Calculated properties

Crystal	Space group	System	Functional	Electron drift mobility in the photodiode [cm² V⁻¹ s⁻¹]	Hole mobility in the photodiode [cm² V⁻¹ s⁻¹]
KCuZrS3	Cmcm	-	AMSET (on r2SCAN's bands)	8.8	16.0
ZrGeTe$_4$	Cmc2$_1$	wavelength: 940, thickness: 600, diameter: 5, bias: 1.2, gap: HSE06, bands: hse06	AMSET (on HSE06's bands)	151.8	176.8
Zn3BeTe4	P-43m	-	AMSET (on r2SCAN's bands)	167.3	91.4
Pb3Zn2O8	C2/m	-	AMSET (on r2SCAN's bands)	486.9	6.0
Nb$_3$Se$_5$Br$_7$	P2$_1$/m	-	AMSET (on r2SCAN's bands)	1.5	5.6
KNa2AuO2	Pnnm	-	AMSET (on r2SCAN's bands)	2.7	0.2
InSb$_3$Se$_6$	P2$_1$/m	-	AMSET (on HSE06's bands)	122.3	38.8
Ba$_2$PbO$_3$	P2$_1$/c	wavelength: 355, thickness: 2000, diameter: 50, bias: 3, gap: HSE06, bands: semilocal	AMSET (on r2SCAN's bands)	4.0	8.5